Task: estimate the HSE06 result for a vacant Si site near the interface of SiO2 on 4H-SiC(11-20) (4H-SiC region, 5.3 Å from interface no. 1, 4 C in the site's first coordination shell) (remark: one site in one model; one charge is only metastable; this method missed its lab check).
Answer: transition level above valence band of 4H-SiC (-3/-4) 3.30 eV, transition level below conduction band of 4H-SiC (-3/-4) -0.16 eV, transition level above valence band of amorphous SiO2 (-3/-4) 5.68 eV and transition level below conduction band of amorphous SiO2 (-3/-4) 1.79 eV